{"formula": "gaseous Ru(MeCp)2", "case": "name: bis(methylcyclopentadienyl)ruthenium", "xc": "binary-encounter-Bethe (BEB) theory on G0W0 levels//ωB97X-D3(BJ)", "remark": "not checked against measurements", "total ionisation cross section σ_ion for 50 eV electrons [Å²]": 36.9, "total ionisation cross section σ_ion for 70 eV electrons [Å²]": 38.4, "total ionisation cross section σ_ion for 100 eV electrons [Å²]": 37.0, "total ionisation cross section σ_ion for 200 eV electrons [Å²]": 29.1, "total ionisation cross section σ_ion for 500 eV electrons [Å²]": 17.0, "total ionisation cross section σ_ion for 1000 eV electrons [Å²]": 10.2}
{"formula": "gaseous Ir(acac)(CO)", "case": "name: (acetylacetonato)(carbonyl)iridium", "xc": "binary-encounter-Bethe (BEB) theory on G0W0 levels//ωB97X-D3(BJ)", "remark": "not checked against measurements", "total ionisation cross section σ_ion for 50 eV electrons [Å²]": 25.0, "total ionisation cross section σ_ion for 70 eV electrons [Å²]": 26.6, "total ionisation cross section σ_ion for 100 eV electrons [Å²]": 26.2, "total ionisation cross section σ_ion for 200 eV electrons [Å²]": 21.3, "total ionisation cross section σ_ion for 500 eV electrons [Å²]": 12.7, "total ionisation cross section σ_ion for 1000 eV electrons [Å²]": 7.79}
{"formula": "gaseous Co(acac)(C4H6)", "case": "name: (acetylacetonato)(butadiene)cobalt", "xc": "binary-encounter-Bethe (BEB) theory on Hartree-Fock orbitals with an ωB97M-V threshold", "remark": "not checked against measurements; spin-contaminated", "total ionisation cross section σ_ion for 50 eV electrons [Å²]": 23.2, "total ionisation cross section σ_ion for 70 eV electrons [Å²]": 25.3, "total ionisation cross section σ_ion for 100 eV electrons [Å²]": 25.3, "total ionisation cross section σ_ion for 200 eV electrons [Å²]": 21.1, "total ionisation cross section σ_ion for 500 eV electrons [Å²]": 13.0, "total ionisation cross section σ_ion for 1000 eV electrons [Å²]": 8.02}
{"formula": "gaseous Cu(nacnac)(NCMe)", "case": "name: (acetonitrile)(N,N'-dimethyl-2,4-pentanediiminato)copper", "xc": "binary-encounter-Bethe (BEB) theory on Hartree-Fock orbitals with an ωB97M-V threshold", "remark": "not checked against measurements", "total ionisation cross section σ_ion for 50 eV electrons [Å²]": 25.8, "total ionisation cross section σ_ion for 70 eV electrons [Å²]": 28.3, "total ionisation cross section σ_ion for 100 eV electrons [Å²]": 28.5, "total ionisation cross section σ_ion for 200 eV electrons [Å²]": 23.9, "total ionisation cross section σ_ion for 500 eV electrons [Å²]": 14.9, "total ionisation cross section σ_ion for 1000 eV electrons [Å²]": 9.25}
{"formula": "gaseous Ni(allyl)2", "case": "name: bis(allyl)nickel", "xc": "binary-encounter-Bethe (BEB) theory on G0W0 levels//ωB97X-D3(BJ)", "remark": "not checked against measurements", "total ionisation cross section σ_ion for 50 eV electrons [Å²]": 20.0, "total ionisation cross section σ_ion for 70 eV electrons [Å²]": 21.2, "total ionisation cross section σ_ion for 100 eV electrons [Å²]": 20.9, "total ionisation cross section σ_ion for 200 eV electrons [Å²]": 17.2, "total ionisation cross section σ_ion for 500 eV electrons [Å²]": 10.7, "total ionisation cross section σ_ion for 1000 eV electrons [Å²]": 6.65}
{"formula": "gaseous Cr(CO)4(SMe2)", "case": "name: tetracarbonyl(dimethyl sulfide)chromium", "xc": "binary-encounter-Bethe (BEB) theory on G0W0 levels//ωB97X-D3(BJ)", "remark": "not checked against measurements", "total ionisation cross section σ_ion for 50 eV electrons [Å²]": 24.6, "total ionisation cross section σ_ion for 70 eV electrons [Å²]": 26.7, "total ionisation cross section σ_ion for 100 eV electrons [Å²]": 26.7, "total ionisation cross section σ_ion for 200 eV electrons [Å²]": 22.2, "total ionisation cross section σ_ion for 500 eV electrons [Å²]": 13.6, "total ionisation cross section σ_ion for 1000 eV electrons [Å²]": 8.37}
{"formula": "gaseous BaO", "case": "name: barium monoxide", "xc": "binary-encounter-Bethe (BEB) theory on G0W0 levels//ωB97X-D3(BJ)", "remark": "not checked against measurements; too low, as an outer core shell is left out", "total ionisation cross section σ_ion for 50 eV electrons [Å²]": 10.3, "total ionisation cross section σ_ion for 70 eV electrons [Å²]": 10.1, "total ionisation cross section σ_ion for 100 eV electrons [Å²]": 9.24, "total ionisation cross section σ_ion for 200 eV electrons [Å²]": 6.88, "total ionisation cross section σ_ion for 500 eV electrons [Å²]": 3.87, "total ionisation cross section σ_ion for 1000 eV electrons [Å²]": 2.30}
{"formula": "gaseous HfCp(OH)2", "case": "name: (cyclopentadienyl)dihydroxohafnium", "xc": "binary-encounter-Bethe (BEB) theory on G0W0 levels//ωB97X-D3(BJ)", "remark": "not checked against measurements", "total ionisation cross section σ_ion for 50 eV electrons [Å²]": 20.6, "total ionisation cross section σ_ion for 70 eV electrons [Å²]": 21.7, "total ionisation cross section σ_ion for 100 eV electrons [Å²]": 21.0, "total ionisation cross section σ_ion for 200 eV electrons [Å²]": 16.8, "total ionisation cross section σ_ion for 500 eV electrons [Å²]": 9.90, "total ionisation cross section σ_ion for 1000 eV electrons [Å²]": 6.02}